DFT results

Tl2CeScSe4 [P2/m] was studied in r²SCAN+rVV10, where its mean electron mass equals 1.30 electron masses.